First-principles data

W4SeS7 in Cm, P substituting for S (site 5 of 7), 7.14% P
functional: PBE+D3(BJ)
lattice constant a: 24.72 Å
lattice constant b: 3.180 Å
lattice constant c: 5.505 Å
mean distance from the doped site to its 3 nearest neighbours: 2.421 Å
change in volume per atom: -0.826 %